A surface Ta atom (bonded to H and 10 Ta, and to Si and I of the adsorbate; 0.2 Å above the adsorbate-free surface's top heavy atom) beside reacted SiH2I2 (split into SiH (on Ta), H (on Ta) and 2 × I (on Ta)) on clean Ta(110) (at a coverage of 0.81/nm²) was studied in PBEsol ΔSCF on r²SCAN+rVV10 geometries (remark: its lab check passed, but had no case like this; other products may be lower), where its Ta 4f7/2 core-level binding energy relative to EF (calibrated against one experimental peak) equals 22.31 eV and its ΔEB(Ta 4f7/2) relative to the substrate line equals 0.75 eV.